compound & system & theory & remark & shortest N-Ru distance (adsorbate N, surface Ru) [Å] & maximum C–N bond distance in the adsorbate [Å] & C–C bond length in the adsorbate [Å] \\
\hline
Me-amd adsorbed on Ru(10-15) precovered with 11.8 O per nm² & 1.35 nm² cell, Me-amd: N,N'-dimethylacetamidinate & rev-vdW-DF2 & the search may have missed a lower arrangement of the layer & 2.05 & 1.46 & 1.51 \\